DFT results

Crystal; Space group; System; Theory; Remark; Zirconium-91 principal hyperfine coupling (smallest in magnitude) [MHz]; Intermediate-magnitude principal value of the ⁹¹Zr hyperfine tensor [MHz]; ⁹¹Zr hyperfine interaction tensor eigenvalue of greatest magnitude [MHz]
HfZrO4; Pc; Rh on Hf's site, polar orthorhombic phase, Hf and Zr in alternate (001) planes, charge +1, spin 1, about C1 symmetry, nucleus: Zr with 7 O at 2.03 to 2.33 Å, 3.4 Å from the atom with the most spin; HSE06 hybrid DFT; "hardly checked against measurements for such a metal; the isotropic part is numerically unsure by about 3 MHz; the isotropic part lacks core polarization"; -4.51; -4.69; -6.59